Simulation summary

Formula, Space group, System, Theory, Result
ordered WGe0.5Si1.5, #8, "point defect Ga(Ge), x_Ga = 25%", r²SCAN, a 8.556 Å; b 3.236 Å; c 6.472 Å; mean dopant-site bond length (CN = 10) 2.656 Å; change in average atomic volume -0.012 %
ZrPtSi2, #31, "point defect Ir(Pt), 1 in every 8 substituted", PBEsol, a 4.052 Å; b 5.751 Å; c 5.296 Å; mean dopant-site bond length (CN = 7) 2.522 Å; change in average atomic volume -0.202 %